DFT results

According to DFT (r2SCAN), NbNi$_4$Rh (F-43m) has a magnetization M of 0.30 μB/atom.
At the r2SCAN+rVV10 level, Rb2PuBr6 (Fm-3m) shows a magnetization M of 0.00 μB/atom.
According to DFT (r2SCAN), EuAg$_2$SnS$_4$ (I222) has a magnetization M of 0.00 μB/atom.
At the DFT (r2SCAN) level, double perovskite NaLa$_2$IrO$_6$ shows a magnetization M of 0.00 μB/atom.
According to DFT (r2SCAN), CeNiAsO (P4/nmm) has a magnetization M of 0.00 μB/atom.
At the DFT (r2SCAN) level, Mn$_3$Ru$_4$Al (Pmmm) shows a magnetization M of 0.42 μB/atom.
According to DFT (r2SCAN), Sc$_4$Zr (I4/m) has a magnetization M of 0.02 μB/atom.
At the DFT (r2SCAN) level, Na$_2$PuSe$_2$S (C2/m) shows a magnetization M of 0.67 μB/atom.
According to DFT (r2SCAN), SrY$_3$(BO$_3$)$_4$ (R32) has a magnetization M of 0.05 μB/atom.
At the DFT (r2SCAN) level, FeRh2Ir (Cmmm) shows a magnetization M of 0.00 μB/atom.
At the r2SCAN+rVV10 level, CsCdAmTe$_3$ (Cmcm) shows a magnetization M of 1.00 μB/atom.
According to DFT (r2SCAN), Ti$_2$MoSb (P4/mmm) has a magnetization M of 0.07 μB/atom.
According to r2SCAN+U, CaVF$_5$ (C2/c) has a magnetization M of 0.00 μB/atom.
At the DFT (r2SCAN) level, Zr$_3$Mn$_2$Pd (P4/mmm) shows a magnetization M of 0.75 μB/atom.
At the DFT (r2SCAN) level, Nb$_5$VW$_4$ (P4/mmm) shows a magnetization M of 0.00 μB/atom.
At the DFT (r2SCAN) level, BaAgPb$_2$F$_8$ (P-1) shows a magnetization M of 0.00 μB/atom.
According to DFT (r2SCAN), Rb2TcO4 (Pnma) has a magnetization M of 0.14 μB/atom.
At the DFT (r2SCAN) level, AcPuN$_3$ (C2/m) shows a magnetization M of 0.00 μB/atom.
At the r2SCAN+U level, CsUWO$_6$ (Imma) shows a magnetization M of 0.00 μB/atom.
According to DFT (r2SCAN), Ca$_2$Ni$_4$RuGe$_3$ (P-4m2) has a magnetization M of 0.00 μB/atom.
At the DFT (r2SCAN) level, Ag₃Cl₂F₆Ru (No. 12) shows a magnetization M of 0.00 μB/atom.
At the DFT (r2SCAN) level, Ba$_2$TlPb (P2$_1$/m) shows a magnetization M of 0.00 μB/atom.
According to DFT (r2SCAN), Fr2NaYbF6 (Fm-3m) has a magnetization M of 0.10 μB/atom.
According to r2SCAN+rVV10, Rb$_2$PaBr$_2$Cl$_4$ (I4/mmm) has a magnetization M of 0.11 μB/atom.